Simulation summary

PBEsol at r²SCAN's lattice run on bixbyite In2O3, O_i, charge state -2, C3 symmetry finished: mean distance from O to 4 In neighbours (for the defect's O, 80-site cell, one k-point) = 2.156 Å